Computed values

* CsLiSe (P4/nmm): r2SCAN meta-GGA compression modulus 20 GPa